Calculated properties

compound, space group, case, functional, remark, result
α-cristobalite SiO2(101) with 4.9 single silanols per nm², -, "band of the rock of CH3 bonded to O (2 modes per cell) at the reacting site after the step O-H* + Hf(MeCp)2Me(OMe) → O-Hf(MeCp)2(OMe)* + CH4, 1.6 nm² cell", GGA-PBEsol, such values missed their lab check in r2SCAN+rVV10; the product may have lower forms, intensity-weighted mean harmonic frequency 1135 cm^-1
diamond cubic Si, Fd-3m, "Sb on Si's site next to interstitial N, charge +2, Cs symmetry, local vibrational mode: the highest of 2, mainly a stretch of Si-N", RPBE at r2SCAN's lattice, -, "ω_harm (64-site cell, 1 k-point) 853 cm^-1"
β-Si3N4(0001) surface terminated with 6.0 NH2 and 6.0 NH per nm², -, "band of the N-H stretch of NH bonded to Mo and N (mixed with the antisymmetric N-H stretch of hydrogen-bonded NH2 bonded to N; one mode per cell) at the reacting site after the step N-MoF5* + N2H4 → N-MoF4(NHNH2)* + HF (earlier: MoF6 binds at N-H and loses F as HF; one surface proton had also moved), 1.5 nm² supercell", GGA-PBEsol, such values missed their lab check in r2SCAN+rVV10; the product may have lower forms, harmonic vibrational frequency 3417 cm^-1
hydroxylated (-111) surface of monoclinic HfO2 with 2.3 terminal OH/nm² and 2.3 bridging OH/nm², -, "band of the skeletal bend at Hf bonded to F and six O (mixed with the Hf-O stretch of OH bonded to two Hf; skeletal bend at OH bonded to two Hf; the 4th highest in wavenumber of 4 such; one mode per cell) at the reacting site after the step O-H* + WF6 → O-WF5* + HF, 1.3 nm² supercell", GGA-PBEsol, "such values missed their lab check in r2SCAN+rVV10; the product may have lower forms; less sure, as it couples to atoms that were held", harmonic vibrational frequency 434 cm^-1